According to r2SCAN+rVV10, Pca2₁ ZrO2 with 3.12% Mg on cation sites, compensated by vacancies on 1.56% of O sites ((001) film at +2% biaxial strain, one quasi-random Zr31MgO63 cell) (remark: not checked against measurements) has an average low-frequency dielectric constant at constant strain of 27.2, an εzz^S (static, z along the film normal) of 29.1, a mean electronic dielectric constant of 4.96, a static dielectric tensor component ε11 at fixed strain, with 1 along the long axis a of 22.0, a κ along b (static, fixed strain) of 30.4 and a static relative permittivity εr along the polar c-axis at constant strain of 29.1.
According to GGA-PBEsol, polar orthorhombic (Pca21) Hf0.5Zr0.5O2 with Zn on 3.12% of the cation sites and compensating vacancies on 1.56% of the O sites ((111) film at -2% biaxial strain, one quasi-random Zr16Hf15ZnO63 cell) (remark: not checked against measurements) has an average low-frequency dielectric constant at constant strain of 23.5, an εzz^S (static, z along the film normal) of 24.8, a mean electronic dielectric constant of 5.30, a static dielectric tensor component ε11 at fixed strain, with 1 along the long axis a of 20.2, a κ along b (static, fixed strain) of 24.7 and a static relative permittivity εr along the polar c-axis at constant strain of 25.5.
According to DFT-LDA, barium-doped HfO2, monoclinic P21/c polymorph, 3.12% cation-site substitution, 1.56% of O sites vacant as compensation (stress-free, one quasi-random Hf31BaO63 cell) has an average low-frequency dielectric constant at constant strain of 17.7, a minimum principal static dielectric constant (clamped, constant strain) of 14.6, a middle eigenvalue of the static dielectric tensor at fixed strain of 18.8 and a largest eigenvalue of the static dielectric tensor at fixed strain of 19.8.
At the r2SCAN meta-GGA level, Pca2₁ ZrO2 with 6.25% Er on cation sites, compensated by vacancies on 1.56% of O sites ((111) film at 0% biaxial strain, one quasi-random Zr30Er2O63 cell) (remark: not checked against measurements) shows an average low-frequency dielectric constant at constant strain of 26.0, an εzz^S (static, z along the film normal) of 25.7, a mean electronic dielectric constant of 4.95, a static dielectric tensor component ε11 at fixed strain, with 1 along the long axis a of 21.6, a κ along b (static, fixed strain) of 27.4 and a static relative permittivity εr along the polar c-axis at constant strain of 28.9.
At the GGA-PBEsol level, anatase-structured TiO2 ((112) film at +1% biaxial strain, space group C2/c, the ideal anatase cell's axes a ≤ b, single domain at 0 K and fixed strain) (remark: the same calculation in r2SCAN+rVV10 missed its lab check) shows a directionally averaged static relative permittivity εr of 54.7, a static k value in the film thickness direction of 53.7, a static relative permittivity along the a axis of 66.8, a b-axis static dielectric constant of 66.8 and a static εr along c of 30.4.
According to r2SCAN meta-GGA, the P21/c monoclinic phase of ZrO2 with Al dopants on 6.25% of cation sites and W co-dopants on 3.12% (stress-free, one quasi-random Zr29Al2WO64 cell) has an average low-frequency dielectric constant at constant strain of 20.4, a minimum principal static dielectric constant (clamped, constant strain) of 16.7, a middle eigenvalue of the static dielectric tensor at fixed strain of 21.1 and a largest eigenvalue of the static dielectric tensor at fixed strain of 23.4.
At the r2SCAN meta-GGA level, Y-doped, O-deficient tetragonal ZrO2 (P42/nmc) with Y on 6.25% of cation sites and compensating vacancies on 1.56% of O sites (clamped to the polar phase's (111) plane at -2% biaxial strain, in its own lowest orientation, one quasi-random Zr30Y2O63 cell) (remark: the same calculation in r2SCAN+rVV10 missed its lab check; the tetragonal cell is distorted, and is tetragonal only on average) shows an average low-frequency dielectric constant at constant strain of 41.1, a static εzz at fixed strain, z along the film normal and the fourfold axis at about 55° to z of 50.8, a minimum principal static dielectric constant (clamped, constant strain) of 20.0, a middle eigenvalue of the static dielectric tensor at fixed strain of 37.8 and a largest eigenvalue of the static dielectric tensor at fixed strain of 65.5.
According to r2SCAN+rVV10, Gd-doped, O-deficient tetragonal ZrO2 (P42/nmc) with Gd on 6.25% of cation sites and compensating vacancies on 1.56% of O sites (clamped to the polar phase's (001) plane at +3% biaxial strain, in its own lowest orientation, one quasi-random Zr30Gd2O63 cell) (remark: this method missed its lab check; the tetragonal cell is distorted, and is tetragonal only on average) has an average low-frequency dielectric constant at constant strain of 30.5, a strain-clamped static relative permittivity normal to the film, fourfold axis perpendicular to the film normal of 30.3, a minimum principal static dielectric constant (clamped, constant strain) of 18.6, a middle eigenvalue of the static dielectric tensor at fixed strain of 29.8 and a largest eigenvalue of the static dielectric tensor at fixed strain of 42.9.
At the HSE06 hybrid DFT level, monoclinic (P21/c) ZrO2 with Ba on 6.25% of the cation sites and Mo on 6.25% of the cation sites (stress-free, one quasi-random Zr28Ba2Mo2O64 cell) (remark: the monoclinic phase is strongly distorted) shows an average low-frequency dielectric constant at constant strain of 24.0, a minimum principal static dielectric constant (clamped, constant strain) of 18.9, a middle eigenvalue of the static dielectric tensor at fixed strain of 25.2 and a largest eigenvalue of the static dielectric tensor at fixed strain of 27.9.
According to DFT-LDA, the ferroelectric orthorhombic phase of HfO2 with 75% Zr on cation sites, the dopants filling neighbouring cation layers perpendicular to [100] one after another (stress-free, Zr24Hf8O64 cell) has an average low-frequency dielectric constant at constant strain of 23.6, a static dielectric tensor component ε11 at fixed strain, with 1 along the long axis a of 20.7, a κ along b (static, fixed strain) of 25.9 and a static relative permittivity εr along the polar c-axis at constant strain of 24.2.
According to DFT-LDA, a rutile cell of 16 TiO2 formula units with 1 Ti replaced with Sc and 1 H inserted interstitially (lowest arrangement found, stress-free, space group P1, the ideal rutile cell's axes a ≤ b, single domain at 0 K and fixed strain) (remark: the same calculation in r2SCAN+rVV10 missed its lab check; the rutile cell can't hold a distortion that may lower it; functionals disagree on how polar it is; the cell is polar, so this may be a frozen ferroelectric's response; undoped rutile TiO2 comes out much too soft) has a directionally averaged static relative permittivity εr of 171, a static relative permittivity along the a axis of 115, a b-axis static dielectric constant of 140 and a static εr along c of 259.
At the r2SCAN meta-GGA level, t-ZrO2 (space group P42/nmc) with uncompensated vacancies on 3.12% of the O sublattice (clamped to the polar phase's (111) plane at +2% biaxial strain, in its own lowest orientation, Zr32O62 cell) (remark: the same calculation in r2SCAN+rVV10 missed its lab check; the tetragonal cell is distorted, and is tetragonal only on average; functionals disagree widely) shows an average low-frequency dielectric constant at constant strain of 46.0, a static εzz at fixed strain, z along the film normal and the fourfold axis at about 55° to z of 31.7, a minimum principal static dielectric constant (clamped, constant strain) of 18.4, a middle eigenvalue of the static dielectric tensor at fixed strain of 39.2 and a largest eigenvalue of the static dielectric tensor at fixed strain of 80.4.
According to GGA-PBEsol, Pca2₁ ZrO2 with 3.12% Sr on cation sites, compensated by vacancies on 1.56% of O sites ((001) film at -3% biaxial strain, one quasi-random Zr31SrO63 cell) (remark: not checked against measurements) has an average low-frequency dielectric constant at constant strain of 24.3, an εzz^S (static, z along the film normal) of 27.9, a mean electronic dielectric constant of 5.47, a static dielectric tensor component ε11 at fixed strain, with 1 along the long axis a of 20.6, a κ along b (static, fixed strain) of 24.5 and a static relative permittivity εr along the polar c-axis at constant strain of 27.9.
According to r2SCAN meta-GGA, the tetragonal polymorph of Hf0.5Zr0.5O2 (P42/nmc) with 6.25% of its cation sites taken by Y and 6.25% by Ta (clamped to the polar phase's (001) plane at 0% biaxial strain, in its own lowest orientation, one quasi-random Hf14Zr14Y2Ta2O64 cell) (remark: the same calculation in r2SCAN+rVV10 missed its lab check; the tetragonal cell is distorted, and is tetragonal only on average; linear only in small fields) has an average low-frequency dielectric constant at constant strain of 51.5, a strain-clamped static relative permittivity normal to the film, fourfold axis perpendicular to the film normal of 70.6, a minimum principal static dielectric constant (clamped, constant strain) of 19.4, a middle eigenvalue of the static dielectric tensor at fixed strain of 63.3 and a largest eigenvalue of the static dielectric tensor at fixed strain of 71.8.
According to GGA-PBEsol, polar orthorhombic (Pca21) ZrO2 with Ce on 6.25% of the cation sites ((111) film at -3% biaxial strain, one quasi-random Zr30Ce2O64 cell) (remark: not checked against measurements) has an average low-frequency dielectric constant at constant strain of 27.5, an εzz^S (static, z along the film normal) of 28.9, a mean electronic dielectric constant of 5.68, a static dielectric tensor component ε11 at fixed strain, with 1 along the long axis a of 22.3, a κ along b (static, fixed strain) of 27.8 and a static relative permittivity εr along the polar c-axis at constant strain of 32.4.
At the HSE06 hybrid DFT level, the P21/c monoclinic phase of ZrO2 with La dopants on 3.12% of cation sites and Nb co-dopants on 3.12% (stress-free, one quasi-random Zr30LaNbO64 cell) shows an average low-frequency dielectric constant at constant strain of 20.2, a minimum principal static dielectric constant (clamped, constant strain) of 16.8, a middle eigenvalue of the static dielectric tensor at fixed strain of 20.9 and a largest eigenvalue of the static dielectric tensor at fixed strain of 23.0.
According to r2SCAN+rVV10, Hf0.5Zr0.5O2:Al,Gd (P21/c monoclinic), Al on 6.25% and Gd on 6.25% of cation sites, compensating vacancies on 3.12% of O sites (stress-free, one quasi-random Hf14Zr14Al2Gd2O62 cell) (remark: a more distorted form of the stress-free monoclinic phase is lower) has an average low-frequency dielectric constant at constant strain of 18.4, a minimum principal static dielectric constant (clamped, constant strain) of 15.8, a middle eigenvalue of the static dielectric tensor at fixed strain of 18.9 and a largest eigenvalue of the static dielectric tensor at fixed strain of 20.7.
According to r2SCAN+rVV10 with PBEsol's Born charges and ε∞, BaSnO3 crystallized in a perovskite lattice ((111) film at +2% biaxial strain, space group R-3m, pseudocubic axes a ≤ b ≤ c, single domain at 0 K and fixed strain) (remark: not checked against measurements; functionals give different space groups) has a directionally averaged static relative permittivity εr of 20.6, a static k value in the film thickness direction of 18.7, a static relative permittivity along the a axis of 20.6, a b-axis static dielectric constant of 20.6 and a static εr along c of 20.6.
At the r2SCAN+rVV10 level, tetragonal (P42/nmc) ZrO2 with Ce on 18.8% of the cation sites (stress-free, one quasi-random Zr26Ce6O64 cell) (remark: this method missed its lab check) shows an average low-frequency dielectric constant at constant strain of 45.0, a minimum principal static dielectric constant (clamped, constant strain) of 22.3, a middle eigenvalue of the static dielectric tensor at fixed strain of 54.5 and a largest eigenvalue of the static dielectric tensor at fixed strain of 58.2.
According to r2SCAN+rVV10, t-Hf0.75Zr0.25O2 (space group P42/nmc) with uncompensated vacancies on 6.25% of the O sublattice (stress-free, one quasi-random Hf24Zr8O60 cell) (remark: this method missed its lab check; the cell is held, and may deform if free; linear only in small fields; functionals disagree widely) has an average low-frequency dielectric constant at constant strain of 124.1, a minimum principal static dielectric constant (clamped, constant strain) of 19.3, a middle eigenvalue of the static dielectric tensor at fixed strain of 54.5 and a largest eigenvalue of the static dielectric tensor at fixed strain of 298.5.
According to GGA-PBEsol, CaHfO3 crystallized in a perovskite lattice ((001) film at +3% biaxial strain, space group P21/m, pseudocubic axes a ≤ b, single domain at 0 K and fixed strain) (remark: not checked against measurements) has a directionally averaged static relative permittivity εr of 68.5, a static k value in the film thickness direction of 23.4, a static relative permittivity along the a axis of 49.2, a b-axis static dielectric constant of 133 and a static εr along c of 23.3.
According to GGA-PBEsol, perovskite-phase SrTiO3 with Ba occupying 4 of the Sr sites in 8 formula units (one quasi-random cell, (111) film at +2% biaxial strain, space group Cc, pseudocubic axes a ≤ b ≤ c, single domain at 0 K and fixed strain) (remark: the same calculation in r2SCAN+rVV10 missed its lab check; for one orientation of the dopants; the cell is polar, so this may be a frozen ferroelectric's response; omits the quantum motion that keeps real SrTiO3 non-polar) has a directionally averaged static relative permittivity εr of 61.7, a static k value in the film thickness direction of 57.7, a static relative permittivity along the a axis of 52.3, a b-axis static dielectric constant of 66.3 and a static εr along c of 66.3.
According to r2SCAN meta-GGA, Al-doped, O-deficient tetragonal Hf0.5Zr0.5O2 (P42/nmc) with Al on 6.25% of cation sites and compensating vacancies on 1.56% of O sites (clamped to the polar phase's (111) plane at +1% biaxial strain, in its own lowest orientation, one quasi-random Hf15Zr15Al2O63 cell) (remark: the same calculation in r2SCAN+rVV10 missed its lab check; the tetragonal cell is distorted, and is tetragonal only on average) has an average low-frequency dielectric constant at constant strain of 58.4, a static εzz at fixed strain, z along the film normal and the fourfold axis at about 55° to z of 73.4, a minimum principal static dielectric constant (clamped, constant strain) of 18.7, a middle eigenvalue of the static dielectric tensor at fixed strain of 49.3 and a largest eigenvalue of the static dielectric tensor at fixed strain of 107.2.
At the GGA-PBEsol level, an anatase TiO2 supercell of 16 formula units with 4 O replaced by F and 1 Ti vacancy (lowest arrangement found, stress-free, space group C2, the ideal anatase cell's axes a ≤ b, single domain at 0 K and fixed strain) (remark: the same calculation in r2SCAN+rVV10 missed its lab check) shows a directionally averaged static relative permittivity εr of 50.2, a static relative permittivity along the a axis of 62.6, a b-axis static dielectric constant of 62.6 and a static εr along c of 25.5.